Computed values

rigid-ion Morse (force field) predicts that Sn3SiO8 in R-3 (-1.5% biaxial strain in the (10-10) plane) has an energy relative to the unstrained cell of 6.619 meV/atom and a mean in-plane stress, positive in tension of -7.054 GPa.

GLLB-SC predicts that Ti2ZrHfS8 in Pm has a mean electron mass of 0.49 m_e.